{"compound": "P21/c-phase ZrO₂ with 3.12% of the cation sites taken by Al and 1.56% of the anion sites taken by F", "system": "σ = 0, single SQS configuration, Zr₃₁AlO₆₃F", "method": "r2SCAN+rVV10", "remark": "not checked against measurements", "Hill-averaged bulk modulus [GPa]": 182, "G_VRH [GPa]": 85}
{"compound": "Cu(111) (bare) versus SiOCH, represented by methylated amorphous SiO₂ with 2.8 Si–CH₃ and 1.4 OH per nm²", "system": "initial uptake of pentakis(dimethylamido)tantalum after the inhibitor butanethiol (100 Pa; a layer with a one-molecule gap in each cell wherever it stays), precursor pressure at the surface 10 Pa", "method": "transition-state theory on r2SCAN+rVV10 (no better than guessing on published processes)", "remark": "this method missed its lab check on sticking probabilities; first steps on ideal surfaces, not a film's selectivity; one patch of a glass that a learned potential made; the limits are for a further step that takes 1 s or no time; the slab may have a lower form; this approach missed its lab check on selectivity; uptake on Cu(111) is rough", "lower bound on log10 of the ratio of uptake rates, Cu(111) to SiOCH, at 150 °C": -41.9, "lower bound on log10 of the ratio of uptake rates, Cu(111) to SiOCH, at 250 °C": -35.0, "upper bound on log10 of the uptake-rate ratio, Cu(111) to SiOCH, at 150 °C": -35.8, "upper bound on log10 of the uptake-rate ratio, Cu(111) to SiOCH, at 250 °C": -30.0}
{"compound": "zinc-blende AlSb", "system": "aluminum-site gallium (Ga(Al)), charge q = 0, n_def = 1×10²⁰ cm⁻³", "method": "PBEsol (partly with r2SCAN force constants) + T-matrix and Boltzmann transport", "remark": "the same calculation in r2SCAN missed its lab check", "lattice thermal conductivity κ_L at room temperature in the mass-only approximation for defect scattering [W m-1 K-1]": 34.8, "phonon thermal conductivity at room temperature with defect-induced force-constant changes but no mass difference [W m-1 K-1]": 40.1}
{"compound": "TiN(111), with a full layer of O in the places of the next N, and H on one O in three", "system": "N atom (bonded to O, and to 3 Ti of the surface) of intact adsorbed NO, coverage 1.08 per nm²", "method": "r2SCAN ΔSCF on r2SCAN+rVV10 geometries", "remark": "its lab check passed, but had no case like this; an idealized termination; a bond of the surface opens", "N 1s binding energy (referenced to the Fermi level, calibrated to one measured line) [eV]": 397.60, "binding energy offset of the nitrogen 1s photoemission peak from the substrate's own peak [eV]": 0.38, "initial-state N 1s chemical shift referenced to the substrate signal [eV]": 0.10, "ΔBE_final(N 1s) vs. substrate peak [eV]": 0.28}
{"compound": "diamond cubic Si", "space_group": "Fd3̄m", "system": "aluminum–sulfur defect pair (Al(Si)–S(Si)), charge 0, spin 1/2, about Cs symmetry, nucleus: Al with 3 Si at 2.41 to 2.42 Å and 1 S at 2.43 Å, part of the defect, 4.07 Å from the atom with the most spin", "method": "PBEsol on HSE06 geometries", "e²qQ/h of ²⁷Al [MHz]": 17.2, "spin-up minus spin-down electron count in the atom's Voronoi cell [electrons]": 0.018}
{"compound": "gas-phase reaction SiH2Cl2 → SiCl2 + H2", "method": "CCSD(T)//PBE0-D3(BJ)", "remark": "the same calculation in ωB97M-V missed its lab check", "one-step enthalpy of the transition state relative to the reactants at 298 K [kJ/mol]": 307.5}
{"compound": "Ru atom inserted into amorphous Hf₂Si₂O₅N₂", "system": "charge state +4, E_F at midgap, averaged over the lowest-energy site of each cell", "method": "DD-PBE0 on r2SCAN geometries", "remark": "not checked against measurements; a learned potential made the glass", "solution energy relative to an isolated Ru atom [eV]": -0.24}
{"compound": "WF₆ adsorption on GaN(0001) covered by NH₂ on 0.75 and NH₃ on 0.25 of the top Ga atoms", "system": "molecular adsorbate, areal density 0.95 nm⁻²", "method": "r2SCAN+rVV10", "remark": "the gap nearly closes, so it's sensitive to the cell and method; the slab has an unscreened polarization field", "surface deformation energy [eV]": 0.00, "energy cost of distorting the adsorbate from its free geometry to its adsorbed geometry [eV]": 0.00, "interaction energy of the deformed adsorbate and surface [eV]": -0.33, "non-local van der Waals contribution to the adsorption energy [eV]": -0.21}
{"compound": "MoOCl surface species on an MoSi₂(112) slab (tetragonal, Si-terminated)", "method": "RPBE//rev-vdW-DF2", "remark": "the same calculation in rev-vdW-DF2 missed its lab check on binding energies", "harmonic Gibbs free energy of adsorption at 10 Pa and 200 °C [eV]": -3.09, "harmonic Gibbs free energy of adsorption at 10 Pa and 300 °C [eV]": -2.79, "harmonic Gibbs free energy of adsorption at 10 Pa and 400 °C [eV]": -2.50}
{"compound": "HfO₂", "space_group": "Pca2₁", "system": "hafnium-site copper (Cu(Hf))", "method": "G0W0@r2SCAN + r2SCAN relaxation energies", "remark": "less sure for a partly filled d or f shell; the host's gap may be too narrow; not converged with the cell's size; not checked against measurements", "trap level E_t − E_v (2−/3−) [eV]": 4.40}
{"compound": "Gd-doped wurtzite Al₀.₆₇Sc₀.₃₃N with Gd on 4.17% of cation sites", "system": "σ = 0, single SQS configuration, Al₃₀Sc₁₆Gd₂N₄₈", "method": "r²SCAN", "longitudinal bulk acoustic wave velocity along the c axis, open circuit [km s⁻¹]": 8.30}
{"compound": "VBr + Br⁺ + 2e⁻ channel in the electron ionization of gas-phase VBr₂", "method": "B2GP-PLYP-D3(BJ)//ωB97X-D3(BJ)", "remark": "not checked against measurements", "thermochemical reaction threshold ΔE(0 K) [eV]": 15.82}
{"compound": "Ga₂O₃", "space_group": "C2/m", "system": "β-Ga2O3 type, a > c > b, monoclinic angle 104°, pure shear stress on the (100) plane in the [001̄] direction", "method": "r²SCAN", "Ga-O bond length (most elongated bond of this type) under a shear strain of 17.5% [angstrom]": 2.102, "Ga-O bond length (most elongated bond of this type) under a shear strain of 21% [angstrom]": 2.189, "Ga-O bond length (most elongated bond of this type) under a shear strain of 21.9% [angstrom]": 2.249}
{"compound": "reaction [Zn(C₂H₄NO₂)(H₂O)₄]⁺(aq) ⇌ [Zn(C₂H₄NO₂)(OH)(H₂O)₃](aq) + H⁺(aq)", "system": "ligand, in any protonation state: glycinate", "method": "r2SCAN-D4/SMD//B3LYP-D4 with 12 explicit outer waters", "remark": "the same calculation in ωB97M-V/SMD missed its lab check; the method's mean absolute error on like measurements is 2.6 log units", "ionisation constant pKa at 25 °C": 7.4}
{"compound": "NiSi₂", "space_group": "Fm3̄m", "system": "chemical (antisite) disorder, LRO parameter 0.50, ordered = 1, random = 0, no phonons, orientation-averaged", "method": "LDA + Kubo-Greenwood on PBEsol geometries", "remark": "not checked against measurements; a cell changed shape, which a film might not allow; not fully relaxed", "electrical resistivity in the T → 0 limit [micro-ohm cm]": 108}
{"compound": "Si₂ON₂", "space_group": "Cmc2₁", "system": "silicon-site copper (Cu(Si))", "method": "G0W0@r2SCAN + r2SCAN relaxation energies", "remark": "less sure for a partly filled d or f shell; an unsure finite-size correction; the host's gap may be too narrow; not converged with the cell's size; not checked against measurements", "trap level E_t − E_v (2−/3−) [eV]": 6.58}
{"compound": "adatom of titanium on the D022-ordered Al₃Ti(001) surface terminated by aluminum", "system": "unreconstructed surface, lowest-energy termination", "method": "PBEsol + transition-state theory with r2SCAN vibrations", "remark": "the same calculation in r2SCAN missed its lab check on pure metals' adatoms; its lowest form is Ti on Al's site plus Al adatom; uses lower magnetic states in which it wasn't relaxed", "log10[D_defect (cm²/s)] at T = 300 °C": -17.3, "base-10 logarithm of the surface mass-transport coefficient δD in cm³ s⁻¹ at 100 °C, stoichiometric material": -56.7, "base-10 logarithm of the surface mass-transport coefficient δD in cm³ s⁻¹ at 300 °C, stoichiometric material": -40.0, "base-10 logarithm of the surface mass-transport coefficient δD in cm³ s⁻¹ at 400 °C, stoichiometric material": -35.3}
{"compound": "loss of one H atom from adsorbed SiH₃Br to the surface, forming SiH₂Br* and H*, on Si-terminated TiSi₂ (C54) (111)", "method": "optB88-vdW//rev-vdW-DF2", "remark": "the same calculation in rev-vdW-DF2 missed its lab check; a pose with a barely broken bond is lower; the saddle is mainly another motion than the bond's breaking", "reaction barrier measured from the adsorbed reactant [eV]": 0.22}
{"compound": "gas-phase dissociation MgH(tBu)⁺ → Mg(tBu) + H⁺", "method": "ωB97M-V//ωB97X-D3(BJ)", "remark": "not checked against measurements", "dissociation energy D_0 [eV]": 9.13}
{"compound": "clean (0001) facet of Ru", "system": "tricarbonyl(2,3-dimethylbutadiene)ruthenium adsorbed on a full inhibitor layer of aniline (bound by aniline → C6H6N* + ½ H2; 1.9 per nm²), less one molecule per cell,, in-plane cell area 1.57 nm²", "method": "r2SCAN+rVV10", "remark": "not checked against measurements", "molecular adsorption energy, E(surface + molecule) − E(surface) − E(molecule) [eV]": -4.36}
{"compound": "aqueous cleavage of the Si-Si bond of Si(OSiH3)(SiH3)(OH)-SiH3 (a cluster model of silicon with oxygen) by HF", "system": "associative attack at 1 molar etchant, with 3 more water molecules included explicitly", "method": "ωB97M-V/C-PCM//B3LYP-D4", "remark": "this method missed its lab check; in ωB97M-V/SMD it lies below a neighboring minimum, so is no barrier from that side", "free energy of activation from the separated reactants to the first transition state at 25 °C (Si–F bond formation with 2 hydrogen transfers) [kJ/mol]": 58.7}
{"compound": "Sc(CH₃)I₂ on the mixed aluminum/scandium-terminated Al₃Sc (111) surface", "method": "r2SCAN+rVV10//rev-vdW-DF2", "remark": "the same calculation in rev-vdW-DF2 missed its lab check", "formation energy ΔE_f with respect to solid scandium and gaseous CH₄, HI and H₂ [eV]": -5.27}
{"compound": "the gas-phase dissociative electron attachment e⁻ + AlH3(py) → AlH3⁻ + pyridine", "system": "py: pyridine", "method": "ωB97M-V//ωB97X-D3(BJ)", "remark": "not checked against measurements", "thermochemical reaction threshold ΔE(0 K) [eV]": 0.98}
{"compound": "unimolecular gas-phase decomposition of ZrCl(NH₂) to ZrCl + NH₂", "method": "ωB97M-V//ωB97X-D3(BJ)", "remark": "not checked against measurements; a ground state's spin is unsure", "bond cleavage energy at 0 K [eV]": 4.46}